InGa2P3 in P3m1, No. 156, Sn incorporated on the Ga sublattice (site 1 of 2), on 1 of 8 sublattice sites; r²SCAN; computed widest DOS gap near the Fermi level E_F: 0.969 eV; computed highest occupied to lowest unoccupied eigenvalue gap: 0.000 eV
CdCl2, 2D sheet; HSE06@PBE; computed widest DOS gap near the Fermi level E_F: 5.289 eV; computed highest occupied to lowest unoccupied eigenvalue gap: 5.289 eV